First-principles data

## VAu8 (I4/mmm)
DFT-r2SCAN results
states at the Fermi level: 0.50 per eV per atom

## BaPd2InSi (P4/nmm)
DFT-r2SCAN results
states at the Fermi level: 0.66 per eV per atom

## TiTa3S6 (P6_322)
DFT-r2SCAN results
states at the Fermi level: 0.079 per eV per atom

## Sr2PtCu3Ge4 (P-4m2)
DFT-r2SCAN results
states at the Fermi level: 0.44 per eV per atom

## Sr3YS4 (Cmmm)
r2SCAN+rVV10 results
states at the Fermi level: 0.23 per eV per atom

## La3Fe2Sn4 (C2/m)
DFT-r2SCAN results
states at the Fermi level: 0.53 per eV per atom

## Sr2Pt4AlSi3 (P-4m2)
DFT-r2SCAN results
states at the Fermi level: 0.51 per eV per atom

## Ti3Cu4Ge4 (Immm)
DFT-r2SCAN results
states at the Fermi level: 0.37 per eV per atom

## Pt7Ag4 (C2/m)
DFT-r2SCAN results
states at the Fermi level: 0.74 per eV per atom

## La3Ir4Al7 (C2/m)
DFT-r2SCAN results
states at the Fermi level: 0.49 per eV per atom

## ZrNi2Pd (P4/mmm)
DFT-r2SCAN results
states at the Fermi level: 0.36 per eV per atom

## V6MnGa (Amm2)
DFT-r2SCAN results
states at the Fermi level: 0.92 per eV per atom

## TaCu (Pmmn)
DFT-r2SCAN results
states at the Fermi level: 0.43 per eV per atom

## ScCr2B2 (I4/mmm)
DFT-r2SCAN results
states at the Fermi level: 0.21 per eV per atom

## CoRu4Ir4 (I4/mmm)
DFT-r2SCAN results
states at the Fermi level: 0.89 per eV per atom

## Ru3Rh5 (Pmm2)
DFT-r2SCAN results
states at the Fermi level: 1.12 per eV per atom